[LDA] 1T-ZrTe2 (space group P-3m1), +3% uniaxial strain along [11-20], other dimensions held: lowest optical phonon at the zone centre (negative if imaginary) = 102.7 cm⁻¹
[PBEsol] ordered Cd0.5Hg0.5Te0.5Se0.5 (space group No. 8), with the lattice vectors of MgHgTeSe: lowest optical phonon at the zone centre (negative if imaginary) = 17.90 cm⁻¹
[AM05] TlInBi2S4 (space group No. 166), m/n superlattice, m = 2, n = 2: formation energy = -0.47 eV per atom
[r2SCAN] 9R perovskite barium metasilicate, +1.2% (11-20) biaxial strain: energy relative to the unstrained cell = 3.669 meV/atom, mean in-plane stress, positive in tension = 4.046 GPa
[PBEsol] TiNiCuAl (space group No. 187): volume = 13.3 Å³ per atom
[LDA] RbAgS (space group No. 194): lowest optical phonon at the zone centre (negative if imaginary) = 53.70 cm⁻¹
[r2SCAN] YAuNiGe2 (space group No. 119), with the lattice vectors of YCuNiGe2: phonon-limited resistivity at 300 K = 16.2 μΩ cm
[HSE06] chalcopyrite In0.5Ga0.5P: calculated smallest direct gap = 1.997 eV; vs observed: In0.5Ga0.5P (alloy, F-43m): band gap 1.9 eV (298 K, direct, random alloy (disordered Ga/In))
[HSE06] Au3Ag2 (space group No. 139): calculated band gap = 0.00 eV
[PBEsol] TaNiAl (space group No. 187): volume = 14.2 Å³ per atom
[r²SCAN+D3(BJ)-ATM] hafnium diselenide (space group No. 14): volume = 22.9 Å³ per atom
[PET-OMAD-S (machine-learned potential)] CdPb3Se2STe (space group Cm), on the lattice of CdHg3Se2STe (remark: without LO-TO splitting): highest zone-center phonon = 243 cm⁻¹